When BiAsSe (010) (space group C2/m) (terminated by BiAsSe over BiAsSe) is calculated with r²SCAN+rVV10, the outer atoms move out from slab middle (Bi) is -0.08 Å, the outer atoms move out from slab middle (As) is -0.37 Å and the outer atoms move out from slab middle (Se) is 0.01 Å.

When CaFe2O4-type Y2SrO4 (100) (terminated by a half-occupied layer of Sr over O) is calculated with DFT-r2SCAN, the outer atoms move out from slab middle (Sr) is -0.18 Å.